First-principles data

Sb-doped Cu (dilute limit, 265 °C) by VASP (PBE) => solute-vacancy binding energy 0.511 eV, attempt frequency 3.14 THz, activation energy of the solute's diffusion 1.40 eV, log10 of the solute's D in cm²/s -15.13
Al2BeO4 (No. 164) by DFT (r2SCAN) => bulk modulus 226 GPa; vs lab value: Al2BeO4 (Pnma): bulk modulus = 242 GPa
NbAsSe2 (No. 166), (0001) slab by DFT (r2SCAN) => work function 5.58 eV
AlSrSi (No. 187), (0001) slab by r2SCAN+rVV10 => surface energy 1.02 J/m2
scotlandite (PbSO3) by DFT (r2SCAN) => density 6.47 g/cm³, energy above competing phases 100 meV/atom, cohesive energy 4.25 eV/atom; vs lab value: density = 6.37 g/cm³ (scotlandite, monoclinic, directly measured)
Ru3Pt/Os(0001) (T = 50 °C, p = 1000 Pa) by VASP (RPBE) => lowest exchange energy with the second layer 0.28 eV, barrier of O + H 1.33 eV, barrier of OH + H 1.10 eV, log10 of the cleaning time in seconds 6.79
ZnKP (No. 187), gap: HSE06, wavelength: 589, thickness: 500 by r2SCAN with independent particles and HSE06's gap => spread of the onset of absorption between polarisations 1.27 eV, absorption coefficient at 589 nm 3.22 per μm, limiting solar efficiency of a film 500 nm thick 25.1 %, electronic permittivity by independent particles 6.75
PbTiO3 (Fd-3m) by DFT (r2SCAN) => net moment 0.00 μB/atom
Σ5(210) GB in Ag with two Be solutes by VASP (PBEsol) => boundary energy -0.106 J/m², work of separation 2.42 J/m², boundary expansion 0.552 Å
Si: the Si(001) surface with 1 B, 2 Cl and 3 Si added, structure a33187 by our DFT code (PBEsol) => energy from the start 0.25 eV
La2TeBr2 (No. 164) by vdW-DF3-opt2 => energy of formation -1.73 eV/atom
Sn3CuNb5 (No. 193) by BEEF-vdW => density 8.72 g/cm³, states at Fermi level 0.58 per eV per atom
FeYBr (No. 164) by r2SCAN+rVV10 => energy of formation -0.94 eV/atom
Σ5(310) V boundary containing C solute by our DFT code (PBE) => segregation energy -1.63 eV per solute, embrittling potency -1.25 eV per solute, segregation energy of the least bound solute -1.63 eV, boundary expansion 0.234 Å
high-k/metal gate stack of TiN, 2.8 nm HfO2 and 0.7 nm interfacial SiO2 with 1 Al at the cap plane, 3 atom(s) missing from the O plane and 4 missing from the contact plane by our DFT code (PBE) => threshold voltage 0.133 V, log10 of the gate leakage -7.57 A/cm², channel charge 7.41 10¹²/cm², effective work function 4.35 eV, work of separation 9.30 J/m²
GaTlS2 (No. 140) by G0W0@r2SCAN => calculated band gap by G0W0 1.73 eV; vs lab value: GaTlS2 (C2/c): band gap = 2.45 eV (direct)